DFT results

| compound | case | theory | remark | result |
|---|---|---|---|---|
| CHCCH(CH)O* dissociation into CHCHO* and CHC* on Ir(100) | - | harmonic transition-state theory on rev-vdW-DF2 | this method missed its lab check on barriers | base-10 logarithm of the forward reaction rate constant in s⁻¹ at 200 °C 6.8; base-10 logarithm of the forward reaction rate constant in s⁻¹ at 300 °C 8.0; base-10 logarithm of the forward reaction rate constant in s⁻¹ at 400 °C 8.9; log10 of the site-normalized backward rate constant in s⁻¹ at unit coverages, 300 °C 0.5 |
| elementary step CHNC(CH3)NC* → CH3C(N)NC* + CH* on RuAl(110) with mixed Al/Ru termination | - | harmonic transition-state theory on optB88-vdW//rev-vdW-DF2 | the same calculation in rev-vdW-DF2 missed its lab check on barriers | base-10 logarithm of the forward reaction rate constant in s⁻¹ at 200 °C 1.8; base-10 logarithm of the forward reaction rate constant in s⁻¹ at 300 °C 3.8; base-10 logarithm of the forward reaction rate constant in s⁻¹ at 400 °C 5.3; log10 of the site-normalized backward rate constant in s⁻¹ at unit coverages, 300 °C 0.6 |
| the reaction H2* + Cl* → HCl* + H* on Si/Ti-terminated Ti5Si3(0001) | - | harmonic transition-state theory on RPBE//rev-vdW-DF2 | the program warned about an electronic state; only an estimate, as no saddle converged | common logarithm of the rate constant of the forward reaction in s⁻¹ per site, at 200 °C and unit coverages -1.5; common logarithm of the rate constant of the forward reaction in s⁻¹ per site, at 300 °C and unit coverages 1.0; common logarithm of the rate constant of the forward reaction in s⁻¹ per site, at 400 °C and unit coverages 2.7; log10 of the site-normalized backward rate constant in s⁻¹ at unit coverages, 300 °C 10.5 |
| splitting of adsorbed SiClI3 into adsorbed SiI3 and one chlorine adatom on the silicon-terminated (10-11) plane of hexagonal MoSi2 | - | harmonic transition-state theory on RPBE//rev-vdW-DF2 | the surface itself rearranges; the reactant is unbound in this method, so this means little | base-10 logarithm of the forward reaction rate constant in s⁻¹ at 200 °C 2.1; base-10 logarithm of the forward reaction rate constant in s⁻¹ at 300 °C 4.0; base-10 logarithm of the forward reaction rate constant in s⁻¹ at 400 °C 5.4 |
| reaction Rh(acac)(CO)2* → Rh(acac)(CO)* + CO* on Rh(111) precovered with 3.8 CO per nm² | 1.57 nm² cell, acac: acetylacetonate | harmonic transition-state theory on r2SCAN+rVV10//rev-vdW-DF2 | the same calculation in rev-vdW-DF2 missed its lab check on clean surfaces' barriers; the slab's lower magnetic state isn't used; may be too fast, as any rise to the separated fragments isn't counted | base-10 logarithm of the forward reaction rate constant in s⁻¹ at 200 °C 8.7; base-10 logarithm of the forward reaction rate constant in s⁻¹ at 300 °C 9.4; base-10 logarithm of the forward reaction rate constant in s⁻¹ at 400 °C 10.0; log10(sr) at 300 °C, with sr the reactive sticking coefficient without blocking by the layer 0.0 |
| the reaction SiCl4* → SiCl3* + Cl* on Si-terminated MnP-type RhSi(011) (axes b < a < c) precovered with 3.8 CH2CHCH2 per nm² | 1.58 nm² cell | harmonic transition-state theory on optB88-vdW//rev-vdW-DF2 | the same calculation in rev-vdW-DF2 missed its lab check on clean surfaces' barriers; the layer rearranges into a lower form than its reference; counts from the reactant's rearranged layer; the top may be too high, as its layer is in a higher form than the reactant's; the barrier may be too low, as DFT didn't follow the whole path; may be too fast, as any rise to the separated fragments isn't counted | base-10 logarithm of the forward reaction rate constant in s⁻¹ at 200 °C -6.8; base-10 logarithm of the forward reaction rate constant in s⁻¹ at 300 °C -3.2; base-10 logarithm of the forward reaction rate constant in s⁻¹ at 400 °C -0.7 |
| SiH2I2(ads) → SiHI2(ads) + H(ads) on iPr-dad-precovered (0.6 nm⁻²) Ni/Si-terminated NiSi(111) | 1.54 nm² cell, iPr-dad: 1,4-diisopropyl-1,4-diazabutadiene | harmonic transition-state theory on r2SCAN+rVV10//rev-vdW-DF2 | the same calculation in rev-vdW-DF2 missed its lab check on clean surfaces' barriers; an adsorbed state may be short-lived; a lower path, on which other bonds change too, may exist; further bonds break past the saddle | base-10 logarithm of the forward reaction rate constant in s⁻¹ at 200 °C -0.7; base-10 logarithm of the forward reaction rate constant in s⁻¹ at 300 °C 1.7; base-10 logarithm of the forward reaction rate constant in s⁻¹ at 400 °C 3.4 |
| SiI2OH(ads) → SiIOH(ads) + I(ads) on Si-terminated Mo5Si3(110) | - | harmonic transition-state theory on r2SCAN+rVV10//rev-vdW-DF2 | the same calculation in rev-vdW-DF2 missed its lab check on barriers | base-10 logarithm of the forward reaction rate constant in s⁻¹ at 200 °C 9.0; base-10 logarithm of the forward reaction rate constant in s⁻¹ at 300 °C 9.6; base-10 logarithm of the forward reaction rate constant in s⁻¹ at 400 °C 10.0; log10 of the site-normalized backward rate constant in s⁻¹ at unit coverages, 300 °C 1.1 |
| loss of one O atom from adsorbed N2O to the Mo(110) surface, leaving N2* and O*, at a chlorine precoverage of 8.9 atoms per nm² | periodic surface cell of 1.12 square nanometres | harmonic transition-state theory on rev-vdW-DF2 | this method missed its lab check on clean surfaces' barriers; the layer rearranges into a higher form than its reference, and a lower one may exist; an adsorbed state may be short-lived; the barrier may be far too high, as the path may not begin at the reactant's lowest pose | base-10 logarithm of the forward reaction rate constant in s⁻¹ at 200 °C 8.4; base-10 logarithm of the forward reaction rate constant in s⁻¹ at 300 °C 9.2; base-10 logarithm of the forward reaction rate constant in s⁻¹ at 400 °C 9.7 |
| reaction Ti(NH2)Cp2* → TiCp2(NH)* + H* on N/Ti-terminated TiN(100) | - | harmonic transition-state theory on r2SCAN+rVV10//rev-vdW-DF2 | the same calculation in rev-vdW-DF2 missed its lab check on barriers | base-10 logarithm of the forward reaction rate constant in s⁻¹ at 200 °C 2.6; base-10 logarithm of the forward reaction rate constant in s⁻¹ at 300 °C 4.4; base-10 logarithm of the forward reaction rate constant in s⁻¹ at 400 °C 5.7; log10 of the site-normalized backward rate constant in s⁻¹ at unit coverages, 300 °C 6.0 |
| the reaction Ni(Me-amd)2* → Ni(CH3NC(CH3)NCH2)(Me-amd)* + H* on Al/Ni-terminated NiAl(110) precovered with 1.8 CH3CH(CH2)CH3 per nm² | 1.64 nm² cell, Me-amd: N,N'-dimethylacetamidinate | harmonic transition-state theory on r2SCAN+rVV10//rev-vdW-DF2 | the same calculation in rev-vdW-DF2 missed its lab check on clean surfaces' barriers; may be too fast, as any rise to the separated fragments isn't counted | base-10 logarithm of the forward reaction rate constant in s⁻¹ at 200 °C 6.2; base-10 logarithm of the forward reaction rate constant in s⁻¹ at 300 °C 7.4; base-10 logarithm of the forward reaction rate constant in s⁻¹ at 400 °C 8.2; log10(sr) at 300 °C, with sr the reactive sticking coefficient without blocking by the layer 0.0 |
| the reaction CH3I* → CH3* + I* on Al-terminated Ni2Al3(10-11) | - | harmonic transition-state theory on RPBE//rev-vdW-DF2 | - | base-10 logarithm of the forward reaction rate constant in s⁻¹ at 200 °C 8.6; base-10 logarithm of the forward reaction rate constant in s⁻¹ at 300 °C 9.3; base-10 logarithm of the forward reaction rate constant in s⁻¹ at 400 °C 9.8; log10 of the site-normalized backward rate constant in s⁻¹ at unit coverages, 300 °C -10.9; log10 of the probability of reaction per surface impingement from the gas at 300 °C -3.8 |
| the reaction RuCl(CO)3* → RuCl(CO)2* + CO* on Ru(0001) | - | harmonic transition-state theory on r2SCAN+rVV10//rev-vdW-DF2 | the same calculation in rev-vdW-DF2 missed its lab check on barriers; a ligand is bound by another atom than usual; an earlier saddle may be higher | base-10 logarithm of the forward reaction rate constant in s⁻¹ at 200 °C 7.2; base-10 logarithm of the forward reaction rate constant in s⁻¹ at 300 °C 8.5; base-10 logarithm of the forward reaction rate constant in s⁻¹ at 400 °C 9.3 |
| the reaction NH3* + O* → NH2* + OH* on Al-terminated D023-ZrAl3(110) | - | harmonic transition-state theory on RPBE//rev-vdW-DF2 | the barrier may be too low, as DFT didn't follow the whole path | common logarithm of the rate constant of the forward reaction in s⁻¹ per site, at 200 °C and unit coverages 5.0; common logarithm of the rate constant of the forward reaction in s⁻¹ per site, at 300 °C and unit coverages 6.2; common logarithm of the rate constant of the forward reaction in s⁻¹ per site, at 400 °C and unit coverages 6.9; log10 of the site-normalized backward rate constant in s⁻¹ at unit coverages, 300 °C 3.3 |
| Me-amd* + HCOOH* → HMe-amd* + HCOO* on the Co(0001) surface | HMe-amd: N,N'-dimethylacetamidine, Me-amd: N,N'-dimethylacetamidinate | harmonic transition-state theory on r2SCAN+rVV10//rev-vdW-DF2 | the same calculation in rev-vdW-DF2 missed its lab check on barriers | common logarithm of the rate constant of the forward reaction in s⁻¹ per site, at 200 °C and unit coverages 9.1; common logarithm of the rate constant of the forward reaction in s⁻¹ per site, at 300 °C and unit coverages 9.7; common logarithm of the rate constant of the forward reaction in s⁻¹ per site, at 400 °C and unit coverages 10.1; log10 of the site-normalized backward rate constant in s⁻¹ at unit coverages, 300 °C 7.7 |
| dissociation of adsorbed SiH2I2 into adsorbed SiH2I and I on the Co-covered, Si-terminated CoSi2(111) surface (5.4 Co nm⁻²) | periodic surface cell of 1.12 square nanometres | harmonic transition-state theory on r2SCAN+rVV10//rev-vdW-DF2 | the same calculation in rev-vdW-DF2 missed its lab check on clean surfaces' barriers; may include the slab's own magnetism; an adsorbed state may be short-lived; it may split as it lands; the saddle has no imaginary mode on a rigid slab; the barrier may be too low, as DFT didn't follow the whole path; an earlier saddle may be higher | base-10 logarithm of the forward reaction rate constant in s⁻¹ at 200 °C 7.8; base-10 logarithm of the forward reaction rate constant in s⁻¹ at 300 °C 8.7; base-10 logarithm of the forward reaction rate constant in s⁻¹ at 400 °C 9.2 |
| CHCOH* → CCOH* + H*, Al/Cu-terminated η2-CuAl(001), axes b < c < a | - | harmonic transition-state theory on RPBE//rev-vdW-DF2 | - | base-10 logarithm of the forward reaction rate constant in s⁻¹ at 200 °C -6.9; base-10 logarithm of the forward reaction rate constant in s⁻¹ at 300 °C -3.4; base-10 logarithm of the forward reaction rate constant in s⁻¹ at 400 °C -1.0; log10 of the site-normalized backward rate constant in s⁻¹ at unit coverages, 300 °C 3.5; log10 of the probability of reaction per surface impingement from the gas at 300 °C -3.6 |
| reaction cod* → cyclo[CH2CH2CHCHCH2CHCHCH]* + H* on Al/Cu-terminated θ-CuAl2(101) | cod: 1,5-cyclooctadiene | harmonic transition-state theory on optB88-vdW//rev-vdW-DF2 | the same calculation in rev-vdW-DF2 missed its lab check on barriers | base-10 logarithm of the forward reaction rate constant in s⁻¹ at 200 °C 4.3; base-10 logarithm of the forward reaction rate constant in s⁻¹ at 300 °C 5.7; base-10 logarithm of the forward reaction rate constant in s⁻¹ at 400 °C 6.7; log10 of the site-normalized backward rate constant in s⁻¹ at unit coverages, 300 °C 6.4; log10 of the probability of reaction per surface impingement from the gas at 300 °C -4.3 |
| the reaction SiH3N(CH3)2* → SiH2N(CH3)2* + H* on Si-terminated IrSi(011) (axes b < a < c) precovered with 7.6 Si per nm² | 1.57 nm² cell | harmonic transition-state theory on rev-vdW-DF2 | this method missed its lab check on clean surfaces' barriers; may be too fast, as any rise to the separated fragments isn't counted | base-10 logarithm of the forward reaction rate constant in s⁻¹ at 200 °C 9.7; base-10 logarithm of the forward reaction rate constant in s⁻¹ at 300 °C 10.1; base-10 logarithm of the forward reaction rate constant in s⁻¹ at 400 °C 10.3; log10 of the probability of reaction per surface impingement from the gas at 300 °C -0.2 |
| reaction HfCp2(NH)Cl2* → Hf(HCl)Cp2NCl* on Hf/N-terminated HfN(100) | - | harmonic transition-state theory on rev-vdW-DF2 | this method missed its lab check on barriers; the path's real top is probably higher; probably too high; only an estimate, as no saddle converged | base-10 logarithm of the forward reaction rate constant in s⁻¹ at 200 °C -18.0; base-10 logarithm of the forward reaction rate constant in s⁻¹ at 300 °C -12.3; base-10 logarithm of the forward reaction rate constant in s⁻¹ at 400 °C -8.3; log10 of the reverse rate constant in s⁻¹ at 300 °C 8.5 |
| surface Al(CH3)3 splitting into Al(CH3)2 and CH3, all adsorbed, on Al/Rh-terminated RhAl(110) precovered with 7.9 CH3 per nm² | periodic surface cell of 1.01 square nanometres | harmonic transition-state theory on r2SCAN+rVV10//rev-vdW-DF2 | the same calculation in rev-vdW-DF2 missed its lab check on clean surfaces' barriers; an adsorbed state may be short-lived; the barrier may be too high, as the path starts above the reactants' lowest state | base-10 logarithm of the forward reaction rate constant in s⁻¹ at 200 °C -2.3; base-10 logarithm of the forward reaction rate constant in s⁻¹ at 300 °C -0.2; base-10 logarithm of the forward reaction rate constant in s⁻¹ at 400 °C 1.2 |
| decomposition of AlI3* to AlI2* + I* over Al/Co-terminated CoAl(110) in the presence of preadsorbed atomic chlorine (6.6 atoms/nm²) | periodic surface cell of 0.91 square nanometres | harmonic transition-state theory on optB88-vdW//rev-vdW-DF2 | the same calculation in rev-vdW-DF2 missed its lab check on clean surfaces' barriers; the layer rearranges into a higher form than its reference, and a lower one may exist; the saddle has no imaginary mode on a rigid slab; may be too fast, as any rise to the separated fragments isn't counted | base-10 logarithm of the forward reaction rate constant in s⁻¹ at 200 °C 4.5; base-10 logarithm of the forward reaction rate constant in s⁻¹ at 300 °C 5.9; base-10 logarithm of the forward reaction rate constant in s⁻¹ at 400 °C 6.9 |
| reaction AlH3(N(CH3)3)* → AlH3* + N(CH3)3* on Al/Sc-terminated Al3Sc(111) precovered with 2.5 (MeCp) per nm² | periodic surface cell of 2.03 square nanometres | harmonic transition-state theory on rev-vdW-DF2 | this method missed its lab check on clean surfaces' barriers; the surface itself rearranges; the layer rearranges into a higher form than its reference, and a lower one may exist; it may split as it lands; may include a further rebuilding of the surface; may be too fast, as any rise to the separated fragments isn't counted | base-10 logarithm of the forward reaction rate constant in s⁻¹ at 200 °C 7.0; base-10 logarithm of the forward reaction rate constant in s⁻¹ at 300 °C 7.9; base-10 logarithm of the forward reaction rate constant in s⁻¹ at 400 °C 8.6 |
| C54-TiSi2(111) surface step Si3H8(a) → SiH3SiHSiH3(a) + H(a) (Si-terminated, 3.7 N(CH3)2/nm² preadsorbed) | periodic surface cell of 1.36 square nanometres | harmonic transition-state theory on rev-vdW-DF2 | this method missed its lab check on clean surfaces' barriers; an adsorbed state may be short-lived; it may split as it lands; the layer rearranges into a higher form than its reference, and a lower one may exist | base-10 logarithm of the forward reaction rate constant in s⁻¹ at 200 °C 5.1; base-10 logarithm of the forward reaction rate constant in s⁻¹ at 300 °C 6.1; base-10 logarithm of the forward reaction rate constant in s⁻¹ at 400 °C 6.8 |
| formation of Ta(CH3OH)(NH)* from Ta(CH3O)(NH2)* on the N-terminated (10-11) facet of ε-phase TaN | - | harmonic transition-state theory on r2SCAN+rVV10//rev-vdW-DF2 | the same calculation in rev-vdW-DF2 missed its lab check on barriers | base-10 logarithm of the forward reaction rate constant in s⁻¹ at 200 °C -5.3; base-10 logarithm of the forward reaction rate constant in s⁻¹ at 300 °C -2.3; base-10 logarithm of the forward reaction rate constant in s⁻¹ at 400 °C -0.1; log10 of the reverse rate constant in s⁻¹ at 300 °C 8.4 |